First-principles data

GGA-PBE predicts that HfTiGe2Si2 (space group C2, #5) has an electronic DOS in a window of about ±0.2 eV centered on the Fermi energy of 0.340 states/eV per atom.

GGA-PBEsol gives the (0001) surface of Tl (space group P63/mmc) (5.6 Å film) an electronic DOS in a window of about ±0.2 eV centered on the Fermi energy of 0.936 states/eV per atom.

GGA-PBE gives the (100) surface of Sc2Ni2Sn (space group P4/mbm) (10.5 Å film) an electronic DOS in a window of about ±0.2 eV centered on the Fermi energy of 0.561 states/eV per atom.

GGA-PBEsol gives the (010) ZrMoP2 surface (space group Imm2, #44) (6.8 Å thick film) an electronic DOS in a window of about ±0.2 eV centered on the Fermi energy of 0.663 states/eV per atom.